First-principles data

vanadium metal (space group #229), N interstitial, P_N$_{2}$ = 1 bar, solid solution only, compounds not considered; RPBE on rescaled r2SCAN geometries (remark: the same calculation in r2SCAN missed its lab check on heats of solution; run without spin, though r2SCAN would give the crystal moments; beyond the dilute limit, so only a formal value); log10 of the solubility in N atoms per host atom (100 °C) 28.9; log10 of the solubility in N atoms per host atom (400 °C) 14.2; log10 of the solubility in N atoms per host atom (800 °C) 7.4
W (space group Im-3m), interstitial N, under 1 bar of N2, if no compound forms; r2SCAN+rVV10 on rescaled r2SCAN geometries (remark: the same calculation in r2SCAN missed its lab check on heats of solution); log10 of the solubility in N atoms per host atom (100 °C) -22.8; log10 of the solubility in N atoms per host atom (400 °C) -14.4; log10 of the solubility in N atoms per host atom (800 °C) -10.4